Simulation summary

## layered hexagonal (held flat) Al0.75Sc0.25N with Zn on 8.33% of the cation sites and Ti on 8.33% of the cation sites, stress-free, one quasi-random Al28Sc12Ti4Zn4N48 cell
LDA results
remark: not checked against measurements
a-axis lattice constant: 3.395 Å
lattice constant c: 4.251 Å